AmInCs₂I₆ (Fm3̄m) | r²SCAN+rVV10 | states at Fermi level with spin-orbit coupling: 0.54 per eV per atom
Ba2Au3ZnGe4 (P-4m2) | DFT (r2SCAN) | states at Fermi level with spin-orbit coupling: 0.38 per eV per atom
AlIrTa (P6̄2m) | DFT (r2SCAN) | states at Fermi level with spin-orbit coupling: 0.38 per eV per atom | cohesive energy with spin-orbit coupling: 6.56 eV/atom
PtNiCa₂N (P4/mmm) | DFT (r2SCAN) | states at Fermi level with spin-orbit coupling: 0.07 per eV per atom | cohesive energy with spin-orbit coupling: 4.50 eV/atom
AuCu3-type Ga₃Np | DFT (r2SCAN) | states at Fermi level with spin-orbit coupling: 0.54 per eV per atom
ZnIrCaGe₂ (I4̄m2) | DFT (r2SCAN) | states at Fermi level with spin-orbit coupling: 0.49 per eV per atom
GaZn₂Au₈ (C2/m) | DFT (r2SCAN) | states at Fermi level with spin-orbit coupling: 0.26 per eV per atom
Sc6Ir5Pd (Cmmm) | DFT (r2SCAN) | states at Fermi level with spin-orbit coupling: 0.31 per eV per atom
AuAg₃Ba₃ (C2/m) | DFT (r2SCAN) | states at Fermi level with spin-orbit coupling: 0.65 per eV per atom
HfZrS (P3m1) | DFT (r2SCAN) | states at Fermi level with spin-orbit coupling: 0.28 per eV per atom | cohesive energy with spin-orbit coupling: 6.04 eV/atom
Pt₄Nb (Imma) | DFT (r2SCAN) | states at Fermi level with spin-orbit coupling: 0.39 per eV per atom | cohesive energy with spin-orbit coupling: 5.91 eV/atom
CrNi₂Te₃ (P2₁/m) | r²SCAN+rVV10 | states at Fermi level with spin-orbit coupling: 0.43 per eV per atom